Relaxed structures from a DFT study of these cases:
- solid Bi2(Et)4Te; molecular crystal
- gaseous Bi2(Et)4Te

They can include metastable forms, forms that only their symmetry keeps from distorting, and reference structures, such as a clean host or a free molecule. Many lattices were held, and may come from another functional.

The crystal (Bi2C8H20Te), relaxed in rev-vdW-DF2 with the lattice free:
{"group": "P4_32_12", "cell": {"a": 9.96, "c": 14.197}, "sites": [["Bi", "8b", 0.0936, 0.7331, 0.131], ["C", "8b", 0.0095, 0.226, 0.9282], ["C", "8b", 0.0345, 0.254, 0.2334], ["C", "8b", 0.0382, 0.3794, 0.2945], ["C", "8b", 0.132, 0.7828, 0.4682], ["H", "8b", 0.0117, 0.2838, 0.8618], ["H", "8b", 0.0277, 0.5285, 0.0028], ["H", "8b", 0.042, 0.6206, 0.8478], ["H", "8b", 0.0459, 0.162, 0.2761], ["H", "8b", 0.0512, 0.1257, 0.9132], ["H", "8b", 0.0619, 0.7543, 0.695], ["H", "8b", 0.0789, 0.2759, 0.9778], ["H", "8b", 0.1151, 0.2538, 0.1803], ["H", "8b", 0.1349, 0.8362, 0.5361], ["H", "8b", 0.1795, 0.6839, 0.4768], ["Te", "4a", 0.1615, 0.1615, 0.5]]}

A free molecule (2 Bi, 8 C, 20 H and 1 Te atoms), relaxed in rev-vdW-DF2:
31
pbc="F F F"
H -3.904 -1.958 0.642
H -4.655 -0.66 1.591
H -2.89 -0.855 1.601
H -3.11 2.745 -1.471
H -2.226 3.593 -2.754
H -1.341 2.907 -1.376
H 3.575 -1.173 -2.309
H 4.606 0.193 -1.839
H 2.84 0.382 -1.853
H 3.375 -0.217 2.816
H 2.533 -0.667 4.311
H 1.671 0.236 3.048
H -3.543 1.08 0.09
H -4.538 -0.025 -0.899
H -1.1 1.424 -3.437
H -2.869 1.224 -3.492
H 3.666 0.088 0.532
H 4.379 -1.489 0.094
H 1.015 -2.229 3.009
H 2.717 -2.67 2.723
Te 0.064 0.609 0.324
Bi -1.844 -0.478 -1.536
Bi 1.603 -1.823 0.311
C -3.785 -0.91 0.96
C -2.183 2.732 -2.064
C 3.656 -0.321 -1.615
C 2.411 -0.562 3.219
C -3.667 0.035 -0.227
C -2.014 1.426 -2.825
C 3.59 -0.763 -0.16
C 1.968 -1.873 2.588

A free molecule (2 Bi, 8 C, 20 H and 1 Te atoms), relaxed in rev-vdW-DF2:
31
pbc="F F F"
H -2.995 -1.237 -2.119
H -2.59 -2.706 -3.03
H -1.395 -1.398 -2.88
H 2.091 -1.53 2.06
H 1.793 -2.85 3.212
H 0.848 -1.351 3.319
H -0.774 2.883 -3.416
H -2.349 2.414 -2.744
H -1.035 1.22 -2.849
H 2.794 0.93 1.766
H 2.393 1.959 3.159
H 3.388 2.603 1.837
H -0.807 -3.285 -1.283
H -2.408 -3.132 -0.509
H -0.538 -3.179 2.193
H 0.72 -3.351 0.938
H -1.272 2.074 -0.453
H -0.968 3.734 -1.025
H 1.007 3.466 1.598
H 0.395 1.792 1.578
Te 1.514 -0.478 -1.211
Bi -0.794 -1.042 0.41
Bi 1.479 2.392 -0.943
C -2.182 -1.948 -2.339
C 1.302 -2.065 2.612
C -1.26 2.277 -2.634
C 2.525 1.956 2.063
C -1.632 -2.589 -1.073
C 0.271 -2.654 1.66
C -0.787 2.669 -1.242
C 1.266 2.425 1.348
